crystal & space group & method & volume [Å3/atom] \\
\hline
V3Ta2NbC6 & P-3m1 & PBEsol & 9.9 \\
As₂BaPd₂ & P4/mmm, #123 & r2SCAN & 22.3 \\
BeZnCd2SeTe3 & Amm2 & MACE-MPA-0+D3(BJ) (machine-learned potential) & 28.3 \\
Ga₄N₂PSb & R3m, #160 & PBEsol & 16.9 \\